{"compound": "Sc6Bi2SbTe3", "space_group": "C2/m, monoclinic", "system": "(001) plane strained biaxially by -1.5%", "method": "MS1", "DOS near EF (about ±0.4 eV) [states/eV per atom]": 0.521}
{"compound": "LaMnNP", "space_group": "P4/nmm", "system": "no spin", "method": "HSE", "DOS near EF (about ±0.4 eV) [states/eV per atom]": 0.388, "energy relative to the FM-initialized state [meV per Mn atom]": 839.5}
{"compound": "Zr2TiPtSe8", "space_group": "P2/m, monoclinic", "system": "under 2 GPa", "method": "N12", "remark": "doubtful: the average over energy may be far from the value at the Fermi level itself, and can even change the other way", "DOS near EF (about ±0.4 eV) [states/eV per atom]": 0.276}
{"compound": "zeta phase FeZn13", "system": "biaxially strained by +2.4% in the (001) plane, cell otherwise fixed", "method": "GGA-PBEsol", "DOS near EF (about ±0.4 eV) [states/eV per atom]": 0.294, "average of the two in-plane principal stresses (tension taken as positive) [GPa]": 5.067}
{"compound": "Pb3Sn2HgTe6", "space_group": "C2/m, monoclinic", "method": "r²SCAN", "DOS near EF (about ±0.4 eV) [states/eV per atom]": 0.246, "Voigt–Reuss–Hill shear modulus [GPa]": 17.65, "polycrystalline Young's modulus (Hill) [GPa]": 46.53, "ν_VRH": 0.318, "polycrystalline longitudinal sound velocity [km s⁻¹]": 2.933, "polycrystalline shear wave velocity [km s⁻¹]": 1.516}
{"compound": "Ag8Al2P", "space_group": "C2/m", "method": "GGA-PBEsol", "DOS near EF (about ±0.4 eV) [states/eV per atom]": 0.312}
{"compound": "LiMgAu8Zn2Ga4", "space_group": "I4/mmm, tetragonal", "system": "in the unit cell of LiMgRh8Zn2Ga4", "method": "TM", "DOS near EF (about ±0.4 eV) [states/eV per atom]": 0.175}
{"compound": "NiPtCu6", "space_group": "P4/nmm", "method": "SG4", "DOS near EF (about ±0.4 eV) [states/eV per atom]": 0.430}
{"compound": "HfZr7C4N", "space_group": "R3m", "method": "r²SCAN", "DOS near EF (about ±0.4 eV) [states/eV per atom]": 0.354, "Voigt–Reuss–Hill shear modulus [GPa]": 102.2, "polycrystalline Young's modulus (Hill) [GPa]": 254.1, "elastic constant C11 [GPa]": 340.4, "elastic constant C12 [GPa]": 91.98, "elastic constant C13 [GPa]": 80.90}
{"compound": "Ni2Cu4SnBi7", "space_group": "Pm", "method": "TPSS", "DOS near EF (about ±0.4 eV) [states/eV per atom]": 0.444}
{"compound": "LiNbIrAl", "space_group": "P-42m, tetragonal", "method": "r2SCAN+SOC", "DOS near EF (about ±0.4 eV) [states/eV per atom]": 0.190}
{"compound": "CrPt5", "space_group": "Pm, monoclinic", "system": "+1.2% [010] uniaxial strain", "method": "HSE03", "DOS near EF (about ±0.4 eV) [states/eV per atom]": 0.653, "maximum spin magnetic moment on a single atom [μB]": 3.472, "E_strained − E_unstrained [meV/atom]": 2.392, "uniaxial normal stress (compression negative) [GPa]": 4.098}
{"compound": "Hf4Zr4Mo3WIr4", "space_group": "P-43m, cubic", "system": "(001) plane strained biaxially by +3%", "method": "r2SCAN+SOC", "DOS near EF (about ±0.4 eV) [states/eV per atom]": 0.787, "E_strained − E_unstrained [meV/atom]": 34.43, "average of the two in-plane principal stresses (tension taken as positive) [GPa]": 9.916}
{"compound": "HfNb6C2N5", "space_group": "Imm2, orthorhombic", "method": "r2SCAN+SOC", "DOS near EF (about ±0.4 eV) [states/eV per atom]": 0.402}
{"compound": "Ru6Ag6CuNi3", "space_group": "Fmm2, orthorhombic", "system": "strained +2.25% in shear between [001] and [100]", "method": "HSE", "DOS near EF (about ±0.4 eV) [states/eV per atom]": 0.594}
{"compound": "La5ZnPb3", "space_group": "P63/mcm, hexagonal", "method": "LDA", "DOS near EF (about ±0.4 eV) [states/eV per atom]": 1.073}
{"compound": "CdSb2", "space_group": "Pa-3, cubic", "method": "GGA-PBEsol", "DOS near EF (about ±0.4 eV) [states/eV per atom]": 0.594, "relative energy vs. the I4122 polymorph [meV/atom]": 131.1}
{"compound": "4Hb-TaS2", "space_group": "P63/mmc", "system": "-3% uniaxial strain along [1-100]", "method": "rMGGAC", "DOS near EF (about ±0.4 eV) [states/eV per atom]": 0.488}
{"compound": "MoTiSn2Se8", "space_group": "C2/m", "method": "OFR2", "DOS near EF (about ±0.4 eV) [states/eV per atom]": 0.532}
{"compound": "RuW3Ni2Co2Al8", "space_group": "Fmmm, orthorhombic", "method": "LDA", "DOS near EF (about ±0.4 eV) [states/eV per atom]": 0.651}
{"compound": "Nb2Re2S5Te3", "space_group": "P3m1, trigonal", "system": "(0001) plane strained biaxially by +1%", "method": "BEEF-vdW", "DOS near EF (about ±0.4 eV) [states/eV per atom]": 0.803, "E_strained − E_unstrained [meV/atom]": 1.477, "average of the two in-plane principal stresses (tension taken as positive) [GPa]": 1.042}
{"compound": "PuIn2", "space_group": "Cmmm, orthorhombic", "system": "(100) plane strained biaxially by +0.75%", "method": "r²SCAN", "remark": "not the ground state; doubtful: it relaxed to a cell whose proportions differ from the given one's by over 8%", "DOS near EF (about ±0.4 eV) [states/eV per atom]": 1.272, "maximum spin magnetic moment on a single atom [μB]": 5.340, "E_strained − E_unstrained [meV/atom]": 0.815, "average of the two in-plane principal stresses (tension taken as positive) [GPa]": 0.691}
{"compound": "CoAlSn", "space_group": "Pnma, orthorhombic", "system": "in the unit cell of CoAlGe", "method": "optPBE-vdW", "DOS near EF (about ±0.4 eV) [states/eV per atom]": 0.497}
{"compound": "Mn3P", "space_group": "I-4, tetragonal", "system": "+0.8% [001] uniaxial strain", "method": "GGA-PBEsol", "DOS near EF (about ±0.4 eV) [states/eV per atom]": 1.170, "DOS spin polarization near EF [%]": -2.43, "maximum spin magnetic moment on a single atom [μB]": 0.755, "E_strained − E_unstrained [meV/atom]": 0.812, "uniaxial normal stress (compression negative) [GPa]": 2.632}